Relaxed structures from a DFT study of O on P's site at the Ga core of the 30° Shockley partial in GaP (F-43m)

They can include metastable forms and reference structures, such as a clean host or a free molecule. Learned potentials proposed many of the starting structures, and made any amorphous part.

The defect in the dipole's cell (Ga288OP287, net moment 1 μB), relaxed in r2SCAN:
576
Lattice="20.6184 -18.908 0.9328 19.5518 18.908 -0.8187 0 0 15.4207" pbc="T T T"
P 12.012 9.044 -0.353
Ga 27.634 9.819 -0.264
P 16.535 5.9 -0.181
Ga 25.452 6.673 -0.187
P 18.739 9.037 -0.164
P 25.419 9.027 -0.196
Ga 14.251 9.836 -0.235
Ga 20.968 9.818 -0.153
P 14.269 12.213 -0.221
P 21.089 2.743 -0.062
Ga 16.601 3.54 -0.114
Ga 23.303 3.53 -0.081
P 23.235 5.887 -0.139
Ga 18.766 6.677 -0.147
P 20.967 12.177 -0.122
Ga 16.516 12.981 -0.135
Ga 23.191 12.96 -0.143
P 23.207 15.318 -0.071
Ga 14.631 0.392 0.044
P 16.56 15.344 -0.043
Ga 18.805 16.136 -0.021
P 12.474 -0.446 0.114
Ga 21.22 0.386 0.059
Ga 25.859 -2.745 0.24
Ga 12.498 -2.812 0.269
P 30.403 -3.448 0.355
O 32.65 -0.685 0.374
Ga 10.323 -6.06 0.453
Ga 30.407 -5.841 0.46
P 10.35 -3.747 0.454
P 8.078 -6.748 0.579
Ga 32.639 -2.603 0.57
Ga 5.864 -2.794 0.696
P 5.892 -0.418 0.851
Ga 3.74 0.418 0.939
P 39.543 -0.402 1.081
Ga 37.329 0.404 1.155
P 4.053 2.768 1.163
Ga 6.331 3.532 1.232
P 6.385 5.899 1.324
P 31.062 2.727 1.546
Ga 33.187 3.652 1.46
P 33.221 5.982 1.477
Ga 8.641 6.659 1.495
Ga 10.895 9.864 1.546
P 9.213 -0.606 1.62
P 10.988 2.694 1.617
Ga 28.786 6.703 1.623
P 28.761 9.051 1.642
Ga 13.217 3.526 1.727
P 13.164 5.892 1.65
P 26.578 5.897 1.732
Ga 15.399 6.684 1.73
P 15.382 9.051 1.701
Ga 24.306 9.814 1.739
Ga 31.759 0.383 1.772
P 24.432 2.741 1.849
P 17.736 2.75 1.836
Ga 19.958 3.534 1.849
Ga 26.634 3.54 1.774
P 19.892 5.892 1.789
Ga 22.114 6.674 1.784
P 22.084 9.032 1.77
Ga 17.62 9.827 1.759
P 17.63 12.19 1.789
P 24.299 12.169 1.766
Ga 19.863 12.973 1.813
P 19.904 15.334 1.891
Ga 22.134 16.13 1.882
P 15.682 -0.4 2.014
P 22.378 -0.399 1.988
P 29.343 -0.34 1.997
Ga 11.314 0.366 1.968
Ga 17.886 0.394 1.983
Ga 24.603 0.384 1.961
P 17.99 -16.139 2.145
Ga 20.22 -15.342 2.099
P 20.253 -3.537 2.109
Ga 15.79 -2.759 2.126
Ga 22.479 -2.757 2.113
P 20.292 -12.98 2.172
Ga 15.885 -12.167 2.222
Ga 22.528 -12.195 2.18
P 15.88 -9.816 2.247
P 22.556 -9.83 2.205
Ga 18.1 -9.035 2.205
Ga 24.794 -9.048 2.248
P 18.08 -6.678 2.188
P 24.797 -6.679 2.221
Ga 20.303 -5.896 2.173
P 13.588 -3.566 2.209
P 27.023 -3.518 2.2
Ga 13.624 -5.923 2.257
Ga 27.038 -5.89 2.285
Ga 9.198 -2.895 2.309
Ga 29.261 -2.692 2.257
P 29.281 -9.863 2.385
Ga 11.432 -9.083 2.37
P 11.42 -6.741 2.392
P 31.522 -6.653 2.426
Ga 6.965 -5.96 2.518
Ga 33.743 -5.81 2.585
P 6.977 -3.61 2.57
P 33.748 -3.388 2.604
Ga 7.206 0.377 2.66
Ga 36.029 -2.704 2.792
P 2.685 -0.408 2.86
Ga 0.491 0.404 2.912
P 36.055 -0.332 3.01
P 7.504 2.703 3.145
Ga 33.819 0.579 3.187
P 34.251 2.885 3.396
P 9.777 5.838 3.45
Ga 32.111 6.723 3.43
Ga 9.789 3.445 3.476
Ga 29.931 3.562 3.468
P 29.906 5.917 3.526
P 12.014 9.051 3.498
Ga 12.015 6.666 3.552
Ga 27.642 9.833 3.578
Ga 14.246 9.867 3.598
P 14.251 12.255 3.596
P 14.364 2.744 3.694
P 27.75 2.756 3.704
Ga 16.594 3.534 3.742
P 16.534 5.897 3.671
P 23.239 5.891 3.71
Ga 18.765 6.677 3.707
Ga 25.454 6.682 3.659
P 18.743 9.038 3.688
P 25.425 9.037 3.655
Ga 20.972 9.822 3.7
P 20.979 12.184 3.728
Ga 16.503 13.002 3.701
Ga 23.207 12.972 3.709
Ga 27.972 0.407 3.81
P 21.088 2.745 3.786
Ga 23.301 3.533 3.762
P 23.251 15.334 3.775
P 16.539 15.37 3.771
Ga 18.791 16.145 3.82
P 19.021 -0.397 3.911
P 25.746 -0.4 3.904
Ga 14.51 0.389 3.907
Ga 21.23 0.388 3.893
P 21.322 -16.139 4.015
Ga 23.567 -15.345 4.029
Ga 19.123 -2.755 4.025
P 12.293 -0.42 3.976
Ga 16.925 -15.301 4.092
P 23.639 -12.983 4.109
P 16.973 -12.948 4.145
Ga 19.197 -12.175 4.109
P 19.211 -9.817 4.132
Ga 21.44 -9.039 4.13
P 21.427 -6.678 4.109
Ga 16.959 -5.901 4.116
Ga 23.66 -5.901 4.133
P 16.909 -3.544 4.056
P 23.617 -3.539 4.062
Ga 12.449 -2.775 4.12
Ga 25.852 -2.758 4.091
Ga 25.886 -12.209 4.175
P 25.917 -9.839 4.188
Ga 14.765 -9.047 4.187
P 14.743 -6.693 4.176
P 28.171 -6.676 4.243
P 12.55 -9.845 4.275
Ga 28.16 -9.058 4.29
Ga 10.28 -5.916 4.304
Ga 30.41 -5.86 4.336
P 10.243 -3.546 4.302
P 30.43 -3.469 4.257
P 8.073 -6.725 4.429
Ga 5.932 -2.784 4.545
Ga 32.692 -2.73 4.632
P 6.134 -0.418 4.642
Ga 3.905 0.392 4.745
P 39.498 -0.392 4.909
Ga 37.278 0.42 4.946
P 4.083 2.755 5.005
Ga 6.352 3.513 5.074
P 32.959 -0.394 5.16
P 6.395 5.887 5.166
Ga 33.207 3.678 5.34
Ga 8.646 6.648 5.346
P 33.204 6.006 5.369
Ga 10.894 9.848 5.407
P 10.963 2.688 5.482
P 30.988 2.923 5.48
P 13.159 5.884 5.506
Ga 28.777 6.707 5.465
P 15.377 9.057 5.537
P 28.757 9.056 5.484
Ga 30.978 0.639 5.562
Ga 13.201 3.513 5.588
Ga 26.615 3.547 5.627
P 19.893 5.89 5.641
P 26.57 5.901 5.58
Ga 15.394 6.685 5.576
Ga 22.115 6.672 5.636
P 22.084 9.03 5.624
Ga 17.617 9.831 5.605
Ga 24.305 9.813 5.592
P 17.628 12.196 5.623
P 24.297 12.167 5.624
P 17.736 2.75 5.688
P 24.415 2.744 5.696
Ga 19.958 3.532 5.701
Ga 19.865 12.977 5.657
P 19.912 15.339 5.724
Ga 22.148 16.137 5.718
P 15.674 -0.399 5.832
P 22.344 -0.403 5.834
Ga 17.879 0.392 5.813
Ga 24.556 0.388 5.801
P 28.973 -0.396 5.865
Ga 11.155 0.355 5.907
P 17.992 -16.131 5.994
Ga 20.225 -15.341 5.955
P 20.294 -12.979 6.027
Ga 22.528 -12.194 6.038
P 18.074 -6.675 6.048
Ga 20.298 -5.897 6.03
P 13.572 -3.557 6.043
P 20.244 -3.538 5.967
Ga 15.776 -2.757 5.969
Ga 22.467 -2.76 5.967
Ga 15.88 -12.157 6.092
P 15.876 -9.807 6.113
P 22.554 -9.831 6.061
Ga 24.791 -9.055 6.106
Ga 18.098 -9.031 6.065
P 24.787 -6.689 6.078
Ga 13.617 -5.913 6.102
Ga 27.024 -5.906 6.147
P 26.993 -3.536 6.064
Ga 29.237 -2.755 6.133
P 29.281 -9.875 6.241
Ga 11.424 -9.066 6.202
P 11.408 -6.722 6.2
P 31.531 -6.678 6.295
Ga 9.172 -2.852 6.319
Ga 6.961 -5.958 6.381
Ga 33.777 -5.905 6.484
P 6.964 -3.616 6.454
P 33.818 -3.536 6.562
P 2.734 -0.4 6.649
Ga 36.081 -2.761 6.665
Ga 0.525 0.403 6.707
Ga 7.129 0.381 6.672
P 9.213 -0.583 6.776
P 36.241 -0.394 6.909
P 7.467 2.721 7.021
Ga 34.061 0.448 7.099
P 34.242 2.806 7.232
Ga 9.763 3.439 7.338
P 9.769 5.832 7.31
Ga 32.09 6.764 7.311
Ga 29.854 3.653 7.436
P 29.87 5.988 7.402
Ga 12.009 6.655 7.409
P 12.016 9.035 7.357
Ga 27.634 9.827 7.429
P 14.372 2.738 7.549
P 16.534 5.902 7.521
Ga 25.45 6.676 7.519
P 18.739 9.04 7.538
P 25.42 9.03 7.51
Ga 14.259 9.819 7.465
P 14.285 12.187 7.476
P 21.082 2.743 7.643
P 27.697 2.777 7.57
Ga 16.595 3.539 7.593
Ga 23.296 3.529 7.623
P 23.234 5.887 7.565
Ga 18.766 6.678 7.56
Ga 20.969 9.82 7.553
P 20.97 12.182 7.58
Ga 16.527 12.969 7.562
Ga 23.195 12.968 7.562
P 16.586 15.332 7.638
P 23.223 15.328 7.631
Ga 27.794 0.428 7.732
Ga 18.831 16.131 7.677
P 12.411 -0.421 7.812
P 18.988 -0.395 7.768
P 25.623 -0.408 7.763
Ga 14.583 0.382 7.762
Ga 21.205 0.386 7.751
P 21.336 -16.141 7.861
Ga 23.582 -15.354 7.873
Ga 16.914 -15.328 7.942
P 23.595 -3.551 7.916
P 16.89 -3.536 7.911
Ga 19.107 -2.753 7.88
P 16.967 -12.969 8.002
P 23.645 -12.99 7.957
Ga 19.193 -12.189 7.964
Ga 25.893 -12.223 8.022
P 19.207 -9.829 7.987
P 25.917 -9.85 8.042
Ga 14.754 -9.031 8.048
Ga 21.434 -9.048 7.986
P 14.728 -6.677 8.034
P 21.418 -6.688 7.964
Ga 16.947 -5.893 7.973
Ga 23.648 -5.911 7.989
Ga 12.461 -2.781 7.978
Ga 25.821 -2.763 7.953
P 12.53 -9.8 8.138
Ga 28.16 -9.067 8.145
P 28.167 -6.686 8.099
P 30.428 -3.476 8.117
Ga 10.316 -6.013 8.169
Ga 30.407 -5.867 8.191
P 10.311 -3.701 8.171
P 8.078 -6.739 8.281
Ga 5.887 -2.77 8.406
Ga 32.695 -2.707 8.493
P 5.956 -0.4 8.567
Ga 3.787 0.402 8.632
P 39.625 -0.409 8.761
Ga 37.433 0.402 8.815
P 32.839 -0.357 8.932
P 4.057 2.759 8.871
Ga 6.332 3.521 8.939
P 6.385 5.89 9.033
Ga 33.165 3.625 9.183
P 33.205 5.966 9.205
Ga 8.641 6.644 9.204
P 10.976 2.685 9.333
P 30.953 2.898 9.325
Ga 28.755 6.751 9.343
Ga 10.893 9.839 9.261
Ga 13.202 3.516 9.436
P 13.162 5.883 9.362
P 26.562 5.908 9.447
Ga 15.399 6.672 9.437
P 15.386 9.036 9.407
P 28.747 9.088 9.351
Ga 24.304 9.812 9.449
P 17.732 2.751 9.547
Ga 26.606 3.551 9.516
P 19.89 5.89 9.498
Ga 22.115 6.67 9.495
P 22.082 9.029 9.479
Ga 17.622 9.818 9.466
P 17.637 12.18 9.492
P 24.294 12.166 9.476
Ga 19.869 12.969 9.521
P 9.141 -0.591 9.573
P 28.878 -0.401 9.638
P 24.407 2.746 9.564
Ga 19.956 3.53 9.562
P 19.918 15.331 9.598
Ga 22.148 16.13 9.587
P 15.66 -0.396 9.733
P 22.32 -0.407 9.698
Ga 11.237 0.347 9.707
Ga 17.874 0.393 9.698
Ga 24.518 0.389 9.685
P 18.011 -16.141 9.84
Ga 20.237 -15.346 9.805
P 20.236 -3.544 9.817
Ga 15.774 -2.753 9.84
Ga 22.457 -2.765 9.824
P 20.299 -12.985 9.88
Ga 15.871 -12.172 9.944
Ga 22.532 -12.203 9.889
P 22.551 -9.84 9.915
Ga 18.094 -9.04 9.917
P 18.071 -6.683 9.897
P 24.777 -6.699 9.93
Ga 20.293 -5.903 9.883
P 13.566 -3.548 9.919
P 26.968 -3.549 9.913
Ga 30.921 0.642 9.944
P 15.873 -9.819 9.961
Ga 24.787 -9.063 9.957
Ga 13.613 -5.904 9.973
Ga 27.011 -5.913 9.998
Ga 29.194 -2.729 9.957
P 29.279 -9.88 10.098
Ga 11.423 -9.058 10.096
P 11.406 -6.714 10.112
P 31.534 -6.687 10.145
Ga 9.175 -2.848 10.069
Ga 6.96 -5.961 10.227
Ga 33.785 -5.931 10.326
P 6.967 -3.617 10.289
P 33.844 -3.569 10.38
Ga 36.104 -2.785 10.507
Ga 7.224 0.37 10.478
P 2.719 -0.408 10.568
Ga 0.52 0.398 10.625
P 36.33 -0.427 10.715
Ga 34.154 0.372 10.787
P 7.478 2.714 10.873
P 34.251 2.75 11.052
Ga 9.764 3.432 11.182
P 9.772 5.827 11.166
Ga 32.108 6.716 11.16
P 12.015 9.032 11.214
Ga 29.887 3.702 11.267
P 29.866 6.021 11.26
Ga 12.01 6.651 11.264
Ga 14.257 9.817 11.323
Ga 27.635 9.838 11.301
P 14.279 12.185 11.335
P 14.355 2.737 11.407
P 27.735 2.756 11.424
P 16.53 5.892 11.385
P 23.237 5.889 11.427
Ga 18.763 6.673 11.42
Ga 25.452 6.683 11.384
P 18.74 9.035 11.401
P 25.421 9.038 11.371
Ga 20.97 9.818 11.412
P 20.975 12.18 11.442
Ga 16.522 12.961 11.422
Ga 23.203 12.968 11.421
P 21.088 2.744 11.505
Ga 16.589 3.529 11.456
Ga 23.301 3.53 11.492
P 16.581 15.321 11.498
P 23.241 15.331 11.496
Ga 18.816 16.127 11.539
P 19.023 -0.398 11.628
P 25.619 -0.41 11.637
Ga 14.49 0.384 11.641
Ga 21.233 0.388 11.628
Ga 27.806 0.378 11.585
P 21.323 -16.143 11.729
Ga 23.569 -15.352 11.737
Ga 19.121 -2.756 11.739
P 12.258 -0.416 11.733
Ga 16.905 -15.348 11.784
P 23.639 -12.989 11.82
Ga 19.189 -12.196 11.815
P 19.203 -9.835 11.84
Ga 21.431 -9.052 11.839
P 21.414 -6.691 11.819
Ga 16.958 -5.902 11.827
Ga 23.644 -5.914 11.843
P 23.589 -3.554 11.772
P 16.908 -3.545 11.763
Ga 12.439 -2.768 11.845
Ga 25.813 -2.764 11.807
P 16.966 -12.985 11.851
Ga 25.885 -12.213 11.882
P 25.914 -9.844 11.898
Ga 14.764 -9.045 11.9
P 14.743 -6.693 11.883
P 28.167 -6.684 11.947
P 30.428 -3.469 11.936
P 12.554 -9.849 11.988
Ga 28.158 -9.064 11.998
Ga 10.272 -5.906 12.039
Ga 30.404 -5.857 12.03
P 8.067 -6.722 12.144
P 10.232 -3.538 12.053
Ga 5.922 -2.796 12.259
Ga 32.72 -2.769 12.288
P 6.098 -0.426 12.41
Ga 31.004 0.614 12.425
Ga 3.88 0.392 12.494
P 39.547 -0.41 12.644
P 33.045 -0.455 12.663
Ga 37.342 0.388 12.708
P 4.072 2.757 12.725
Ga 6.336 3.53 12.786
P 6.387 5.897 12.883
Ga 33.201 3.563 13.032
P 30.996 2.856 13.127
P 33.224 5.922 13.062
Ga 8.641 6.651 13.055
Ga 10.891 9.848 13.112
P 10.94 2.666 13.206
P 13.15 5.871 13.222
Ga 28.768 6.73 13.217
P 28.752 9.072 13.215
Ga 13.191 3.497 13.3
P 26.571 5.897 13.305
Ga 15.39 6.67 13.297
P 15.378 9.039 13.27
P 22.081 9.028 13.338
Ga 17.617 9.819 13.326
Ga 24.303 9.809 13.308
P 24.291 12.163 13.338
P 17.738 2.749 13.401
P 24.428 2.742 13.426
Ga 19.96 3.532 13.418
Ga 26.634 3.535 13.352
P 19.892 5.89 13.356
Ga 22.115 6.671 13.352
P 17.63 12.184 13.356
Ga 19.864 12.969 13.377
Ga 22.135 16.133 13.439
P 15.694 -0.405 13.541
P 29.094 -0.35 13.467
Ga 17.895 0.393 13.53
P 19.906 15.331 13.456
P 22.362 -0.401 13.581
Ga 24.582 0.387 13.583
P 17.98 -16.156 13.702
Ga 20.213 -15.351 13.667
P 20.288 -12.989 13.736
Ga 22.523 -12.198 13.746
Ga 20.298 -5.902 13.742
P 13.586 -3.567 13.748
P 20.247 -3.542 13.679
Ga 15.789 -2.762 13.682
Ga 22.47 -2.76 13.687
Ga 11.175 0.351 13.724
Ga 15.875 -12.186 13.795
P 15.876 -9.83 13.818
P 22.55 -9.835 13.77
Ga 24.788 -9.055 13.814
Ga 18.096 -9.044 13.774
P 18.075 -6.685 13.757
P 24.786 -6.688 13.784
Ga 13.625 -5.922 13.813
Ga 27.022 -5.896 13.846
P 26.992 -3.529 13.755
Ga 29.221 -2.692 13.781
Ga 11.428 -9.078 13.913
P 11.419 -6.739 13.908
P 29.278 -9.874 13.951
P 31.526 -6.678 13.993
Ga 6.957 -5.974 14.096
Ga 9.162 -2.893 14.083
Ga 33.776 -5.93 14.186
P 6.95 -3.629 14.174
P 33.842 -3.568 14.216
Ga 36.103 -2.792 14.367
P 2.7 -0.402 14.39
Ga 7.062 0.396 14.42
Ga 0.497 0.4 14.462
P 36.216 -0.434 14.639
Ga 33.957 0.234 14.684
P 7.455 2.73 14.733
P 9.149 -0.6 14.767
P 34.195 2.649 14.961
P 9.765 5.841 15.022
Ga 32.108 6.735 14.988
Ga 9.756 3.453 15.053
Ga 29.946 3.579 15.102
P 29.903 5.935 15.107
Ga 12.008 6.661 15.12
P 14.378 2.74 15.259
P 27.765 2.761 15.281
P 19.005 -0.396 15.485
P 25.808 -0.385 15.504
Ga 28.071 0.418 15.456
P 21.322 -16.142 15.581
Ga 23.569 -15.348 15.587
P 16.903 -3.542 15.621
P 23.624 -3.536 15.629
Ga 19.118 -2.754 15.593
Ga 16.864 -15.4 15.655
P 16.948 -13.018 15.707
P 23.639 -12.985 15.671
Ga 19.175 -12.211 15.673
Ga 25.887 -12.212 15.736
P 19.202 -9.843 15.697
Ga 21.432 -9.051 15.695
P 14.738 -6.689 15.739
P 21.426 -6.686 15.675
Ga 16.955 -5.899 15.682
Ga 23.659 -5.901 15.699
P 12.542 -9.827 15.833
P 25.917 -9.84 15.753
Ga 14.761 -9.043 15.75
P 28.171 -6.672 15.799
Ga 28.16 -9.055 15.852
